{"compound": "Ca5Pd4Ag", "space_group": "P4/mmm", "system": "(101) surface, 3.4 Å film", "method": "HISS", "WF [eV]": 3.08}